Computed values

1. ordered Si0.5Ge0.5 [Imm2, orthorhombic]: MACE-MPA-0 (machine-learned potential) G_VRH 25.60 GPa, VRH Young's modulus 67.97 GPa, Poisson's ratio νH in the Hill approximation 0.328, hardness (Vickers, empirical estimate) 3.865 GPa, longitudinal sound speed in the polycrystalline material 5.235 km/s, aggregate shear-wave velocity VS 2.650 km/s
2. wurtzite ZnTe [P63mc]: DFT-LDA G_VRH 21.77 GPa, VRH Young's modulus 57.60 GPa, elastic stiffness constant C11 85.58 GPa, elastic stiffness constant C12 42.85 GPa, elastic stiffness constant C13 32.91 GPa; vs expt.: ZnTe (F-43m): shear modulus 23.5 GPa, Young's modulus 61.1 GPa